[r2SCAN ΔSCF on r2SCAN+rVV10 geometries] hydroxylated α-Al2O3(0001), with 15.3 bridging OH per nm², C atom (in a molecule with no bond to the surface; bonded to 3 H and C; one of 8 alike) of intact adsorbed Hf(NEt2)4, coverage 0.73 per nm² (remark: its lab check passed, but had no case like this): C 1s binding energy (referenced to the vacuum level of the adsorbate-free surface, calibrated to one measured line) = 289.20 eV
[r2SCAN with HSE06 band edges + a polaron self-interaction correction] YAG (Y₃Al₅O₁₂) (Ia3̄d, No. 230), Cd-for-Al substitution, site 16a, first shell 6 × O at 1.92 Å on average, in the dopant's best-case growth limit, with Cd at -1.42 eV and Al at -6.85 eV versus their elemental reference phases (remark: not converged with the cell's size; not checked against measurements): formation energy in the 0 charge state with the Fermi level at the valence band maximum = 2.41 eV
[r2SCAN+rVV10//rev-vdW-DF2] reaction Rh(CH2CHCHCH2)(Cp)* → Rh(Cp)* + CH2CHCHCH2* on Rh(111) precovered with 7.6 CO per nm², cell cross-section 1.57 nm^2 (remark: the same calculation in rev-vdW-DF2 missed its lab check on clean surfaces' barriers; an adsorbate's ring lies on the surface, and has nearly left its metal; a lower path may have been missed; DFT didn't follow the whole path; the slab's lower magnetic state isn't used): reaction barrier measured from the adsorbed reactant = 1.12 eV
[DD-r2SCAN] w-AlN, Ga-vacancy pair (Ga_Al–V_N), spin magnetic moments of 1 and 0 μB in charge states 0 and -1, respectively, metastable in charge state 0 (remark: a lower electronic state was found; such values missed their lab check): photoluminescence linewidth at 0 K for recombination of a conduction-band electron with the defect in charge state 0 = 0.52 eV, FWHM at 0 K of the luminescence from hole capture by a centre of charge -1 = 0.54 eV
[r2SCAN+rVV10] otherwise H-covered Si(110), band of the P-H stretch of PH2 bonded to Ge (2 modes per cell) at the reacting site after the step PH3(g) → PH2* + H* (at two bonded surface atoms (bare Ge and bare Ge)), 1.3 nm² cell (remark: the product may have lower forms): mean bond length ⟨r⟩ of the stretching bonds = 1.419 Å, Cartesian force constant of the bonded pair projected onto the bond axis = 20.0 eV/Å²
[PBEsol ΔSCF on r2SCAN+rVV10 geometries] O-precovered Ru(0001) (0.25 ML, hcp sites, 2×2), Cl atom (bonded to Ge; one of 3 alike) of intact adsorbed GeCl4, coverage 0.99 × 10¹⁴ cm⁻² (remark: not checked against measurements; at best metastable, as a reacted form is lower): ΔBE(Cl 2p3/2) vs. Cl bonded to Ge in GeCl₄(g) (adsorbate-free surface work function Φ added) = -2.06 eV
[r2SCAN+rVV10] bare GaAs(110), etch step *GaF + F2(g) → *GaF-F + F (on 1 As), where F is shared with Ga (F2 splitting its F-F bond; once the site has reacted with 1 F2), 1.35 nm² cell (remark: not checked against measurements; a barrierless path may exist; a higher saddle may lie on the way; a lower path may exist; the molecule first splits at other atoms; the saddle covers only a later part of the step): activation energy relative to the start of the reaction path = 0.37 eV, TS energy relative to isolated reactants = -5.41 eV
[r2SCAN with semicore states] amorphous indium-zinc oxide (1:3 In:Zn), O atom (bonded to 3 In and 1 Zn at 2.10 to 2.20 Å), non-defective cell, melt-quench realization 6 (remark: such values missed their lab check; a learned potential made the glass): ¹⁷O C_Q = 2.31 MHz
[LDA] Y,Mo-codoped polar orthorhombic HfO₂ (Pca2₁) with 6.25% Y and 3.12% Mo on the cation sites, no applied stress, one quasirandom Hf₂₉Y₂MoO₆₄ supercell, single-domain homogeneous reversal, Pbcm-mediated, O crossing from one side of the cation planes to the other (remark: the same calculation in r2SCAN+rVV10 missed its lab check; real films switch at far lower fields): intrinsic coercive field from the maximum slope of the switching path, forward = 18.9 MV/cm, theoretical intrinsic coercivity from the steepest slope of the polarization-reversal path, backward = 19.0 MV/cm
[r2SCAN] tetragonal Ti₂CN (I4₁/amd, No. 141), added Ge atom, ordered alloy, substituting for one N, which it kicked out: Bader charge on Ge = -0.51 e, local magnetic moment on Ge = 0 Bohr magnetons, trace of the relaxation volume tensor = 21.9 Å3, nearest Ge–C separation = 1.85 Å, nearest Ge–Ti separation = 2.33 Å
[HSE06 on r2SCAN geometries] amorphous In-Ga-Zn oxide (In:Ga:Zn = 1:4:1), O atom (bonded to 1 In and 2 Ga; 3.03 Å from the defect) at an O vacancy (charge +2; the missing O was bonded to 3 Ga; nearest metals Ga at 1.6 Å, Ga at 2.3 Å, Ga at 3.0 Å, Ga at 3.2 Å and Ga at 3.3 Å) (remark: such values missed their lab check; a learned potential made the glass; includes a lasting rearrangement of the glass): ¹⁷O C_Q = 4.77 MHz
[PBEsol ΔSCF on r2SCAN geometries] monoclinic HfO₂, Nb-Sr pair (Nb_Hf–Sr_Hf), charge -1, atom: Nb with 7 O at 1.87 to 2.29 Å, part of the defect (remark: such values missed their lab check, which had only other elements): Nb 3d core-level binding energy shift relative to substitutional Nb on the Hf site in charge state +1 = -0.63 eV